First-principles data

Sc2SSe2 in Immm was studied in DFT (PBEsol), where its G<sub>VRH</sub> equals 36.89 GPa, its isotropic Young's modulus in the Voigt–Reuss–Hill (VRH) scheme equals 90.59 GPa, its Hill-averaged Poisson ratio equals 0.228, its aggregate compressional wave velocity V<sub>P</sub> equals 4.999 km/s and its aggregate shear-wave velocity V<sub>S</sub> equals 2.968 km/s.
SiP in R3m, No. 160 was studied in r²SCAN-L (remark: doubtful: it includes the strain energy of another functional's geometry), where its heat of formation equals -0.16 eV per atom. Experimentally, SiP (Cmc21) has a formation enthalpy of -61.9 kJ/mol, or -0.321 eV/atom (298 K).